First-principles data

ωB97X-D3(BJ) run on gas-phase ligand exchange Sn(N(CH₃)₂)4 + SiH₂Cl₂ → Sn(N(CH₃)₂)3Cl + SiH₂ClN(CH₃)₂ finished: Sn-N distance (reacting bond in the first reactant) = 2.01 Å, Sn-N Mayer bond order (reacting bond in the first reactant) = 0.87, Hirshfeld charge on the Sn in the first reactant = 0.66 e, Si-Cl distance (reacting bond in the second reactant) = 2.04 Å, Si-Cl Mayer bond order (reacting bond in the second reactant) = 1.18, Hirshfeld charge on the Si in the second reactant = 0.35 e
B3LYP-D4/C-PCM run on second transition state in the aqueous cleavage of the Sn-N bond of Sn(OH)3-NHSn(OH)3 (a cluster model of the oxidised surface of a nitride of Sn) by HF with H3O⁺, 3 further explicit waters, etchant at 1 mol/L, its parts already together, a path on which the metal first binds the new group; at this point: Sn-N breaks and H transfer finished: Sn-N distance (bond to the leaving group) = 3.187 Å, magnitude of the imaginary frequency = 170 cm-1